First-principles data

β-Si$_{3}$N$_{4}$, Fe at an interstitial site, charge 0, spin 1, about S6 symmetry, nucleus: N with 3 Si at 1.73 Å, 4.44 Å from the atom with the most spin, mean of 6 alike; PBEsol on HSE06 geometries; isotropic ¹⁴N hyperfine coupling a: -0.48 MHz; axial ¹⁴N hyperfine coupling b (A∥ = a + 2b): 0.06 MHz; quadrupole coupling eQVzz/h of ¹⁴N: -2.22 MHz; net spin on the atom (in its Voronoi cell): 0.000 electrons